Simulation summary

Task: estimate the rev-vdW-DF2//r2SCAN+rVV10 result for bis(ethylcyclopentadienyl)ruthenium adsorbed on a full inhibitor layer of aniline (bound by aniline → C6H6N* + ½ H2; 1.9 per nm²) on bare Ru(0001) surface (1.57 nm² supercell) (remark: not checked against measurements).
Answer: adsorption energy of the intact molecule, negative when bound -0.87 eV

Q: What does r2SCAN+rVV10 give for MoO2Br2 adsorbed on a full inhibitor layer of (dimethylamino)trimethylsilane (bound by SiMe3(NMe2) + H* → SiC3H9* + C2H7N; 2.8 per nm²), less one molecule per cell, on amorphous SiO2 with 4.1 OH/nm² (1.45 nm² supercell) (remark: not checked against measurements; one patch of a glass that a learned potential made; the slab has a lower form)?
A: The adsorption energy of the intact molecule, negative when bound is -0.55 eV.

Q: What does r2SCAN+rVV10 give for (cyclopentadienyl)tris(dimethylamido)hafnium adsorbed on a full inhibitor layer of pyridine (bound by pyridine → C5H4N* + ½ H2; 4.7 per nm²) on bare W(110) (1.48 nm² cell) (remark: not checked against measurements)?
A: The adsorption energy of the intact molecule, negative when bound is -0.71 eV.

Task: estimate the ωB97M-V//r2SCAN+rVV10 result for Hf(NO3)4 adsorbed on amorphous Si3N4 surface with 4.3 NH2 nm⁻² and 4.3 NH nm⁻² (1.16 nm² supercell) (remark: not checked against measurements; one patch of a glass that a learned potential made; the slab has a lower form).
Answer: adsorption energy of the intact molecule, negative when bound -1.97 eV

Task: estimate the rev-vdW-DF2//r2SCAN+rVV10 result for C6H6 adsorbed on amorphous Al2O3 with 7.2 OH/nm² (1.11 nm² supercell) (remark: not checked against measurements; includes a surface proton's move; one patch of a glass that a learned potential made; the slab has a lower form).
Answer: adsorption energy of the intact molecule, negative when bound -0.58 eV

Q: What does r2SCAN+rVV10 give for WCl5 adsorbed on amorphous HfO2 with 6.7 OH/nm² (1.19 nm² supercell) (remark: not checked against measurements; includes a rearrangement of the surface; one patch of a glass that a learned potential made)?
A: The adsorption energy of the intact molecule, negative when bound is -3.05 eV.

Task: estimate the r2SCAN+rVV10 result for WCl5 adsorbed on a full inhibitor layer of butanethiol (bound by BuSH → C4H9S* + ½ H2; 5.6 per nm²) on clean (100) surface of TiN (1.78 nm² supercell) (remark: not checked against measurements; the reference layer relaxed to a lower form).
Answer: adsorption energy of the intact molecule, negative when bound -0.66 eV

Q: What does r2SCAN+rVV10 give for RuO4 adsorbed on a full inhibitor layer of butylamine (bound by BuNH2 → C4H10N* + ½ H2; 6.1 per nm²), less one molecule per cell, on bare Cu(111) (1.48 nm² cell) (remark: not checked against measurements)?
A: The adsorption energy of the intact molecule, negative when bound is -3.59 eV.